1. Na2ZnIn3 (R-3m), (01-12) surface: DFT-r2SCAN work function 3.48 eV
2. B2 calcium oxide: DFT-r2SCAN density 3.81 g/cm³, energy above competing phases 477 meV/atom, cohesive energy 5.20 eV/atom; vs experiment: CaO (Fm-3m): density = 3.32 g/cm³ (293 K, approximate), cohesive energy = 254.7 kcal/mol (experimental atomization energy per formula unit)
3. (211) Sc₂AlSi₂ surface (P4/mbm, no. 127): DFT-r2SCAN work function 4.13 eV
4. CoRu₃ (P6₃/mmc, no. 194): revTPSS density 12.00 g/cm³, states at Fermi level 0.96 per eV per atom
5. Li2TiAs2 (P-3m1): r²SCAN+rVV10 spin polarisation of the current, negative for the minority spin 0.00 %, root-mean-square Fermi velocity 4.03 10⁵ m/s, lowest plasma frequency of any direction 1.90 eV, resistivity times mean free path 48.8 10⁻¹⁶ Ω m², resistivity times mean free path, along the best axis 44.6 10⁻¹⁶ Ω m², resistivity times mean free path, along the worst axis 60.2 10⁻¹⁶ Ω m²
6. YTiPd (P4/nmm, no. 129): DFT-r2SCAN volume 21.8 Å³ per atom
7. GaAl₂P₃ (Imm2, no. 44), temperature: 300, grain: 20, mass of: Ga, mass: 114.8: Boltzmann equation in the hybrid HSE06, with Ga's mass set to 114.8 mean lattice thermal conductivity in grains of 20 nm at 300 K by the Boltzmann equation in HSE06, with one element's mass changed 5.16 W/(m K)
8. InGaO₃ II: DFT-r2SCAN lattice thermal conductivity in its best direction at 300 K by the Boltzmann equation in r2SCAN 24.00 W/(m K)